Calculated properties

* trigonal AuCuIn2Bi4 [P3m1, no. 156], -0.5% biaxial strain in the (0001) plane: DFT-PBEsol volume 26.7 Å³ per atom
* W2VS4Te2 [P3m1]: r2SCAN+D3(BJ) volume 20.5 Å³ per atom
* rhombohedral H4MnBi3NS6 [R3, no. 146]: DFT-PBEsol ΔH_f -0.34 eV/atom
* Mn2Au3 [I4/mmm], +2% biaxial strain in the (001) plane: DFT-PBEsol (remark: doubtful) MCA energy (positive for easy-axis anisotropy) 0.020 meV atom⁻¹, uniaxial magnetocrystalline anisotropy constant K_u (positive for easy axis) 0.196 MJ/m³